Formula, System, Method, Remark, Single stable charge state over the full range of EF in the Si gap [e]
O vacancy with added H and F near the interface of HfO2/SiO2 on Si(001), "a-SiO2, 0.1 Å from interface 1 = upper Si(001) surface in contact with SiO2", HSE06 hybrid DFT, one site in one model; shallow levels aren't counted, 0.00